Computed values

Ba$_{3}$Sr$_{3}$Ca in P6$_{3}$/m, (0001) facet, 6.9 Å film
functional: r2SCAN
density of states N(E) averaged over approximately E$_{F}$ ± 0.2 eV: 1.948 states/eV per atom

silicon monotelluride (SiTe) in C2, 2D slab, 1 layer
functional: HSE06+D3
average nearest-neighbor distance: 2.450 Å
distance between the outermost atomic planes: 3.946 Å
lattice constant a: 4.083 Å
cell parameter along the b axis: 8.651 Å

LaIr2Al2 in P4/nmm, (100) surface, 6.4 Å film
functional: HSE06
density of states N(E) averaged over approximately E$_{F}$ ± 0.2 eV: 0.466 states/eV per atom

trizinc diantimonide (Zn$_{3}$Sb$_{2}$) in P$\bar{1}$, (100) facet, 16.9 Å film
functional: WC
EA: 3.96 eV

mullite-type Bi$_{2}$Al$_{4}$O$_{9}$, indium-on-aluminum substitution (6-fold site), 1 in 8
functional: r2SCAN
ΔE$_{sub}$: 4.51 eV

Ag$_{3}$BiSe$_{4}$ in P$\bar{4}$3m
functional: PET-OMAD-S (machine-learned potential)
mean atomic volume: 27.3 Å³/atom

CaMgAg5 in I-4m2, (100) surface, 7.1 Å film
functional: r2SCAN
remark: doubtful
density of states N(E) averaged over approximately E$_{F}$ ± 0.2 eV: 0.284 states/eV per atom

WPd$_{5}$Cu$_{4}$ in P4/mmm
functional: PET-MAD-S 1.6 (machine-learned potential)
K$_{0}$: 165 GPa

Ta$_{2}$NbWS$_{8}$ in Pmm2, neutral tantalum vacancy (site 2 of 2), 24-atom cell
functional: HSE06+D3(BJ)
density of states N(E) averaged over approximately E$_{F}$ ± 0.4 eV: 0.378 states/eV per atom

A15 Mo$_{3}$Pt in Pm$\bar{3}$n, lithium-on-molybdenum substitution, 1 in 24
functional: PET-OMat-S (machine-learned potential)
ΔE$_{sub}$: 0.62 eV

ordered Ba$_{0.5}$Sr$_{0.5}$AuAs$_{0.75}$P$_{0.25}$ in C2
functional: PET-MAD-S 1.6 (machine-learned potential)
transverse acoustic velocity v$_{T}$ in polycrystalline form: 1.921 km s⁻¹
Debye temperature (elastic): 215.5 K

Sr$_{2}$AgGeSi$_{2}$ in Fmmm, carbon-on-silicon substitution, 1 in 8
functional: HISS
density of states N(E) averaged over approximately E$_{F}$ ± 0.4 eV: 0.127 states/eV per atom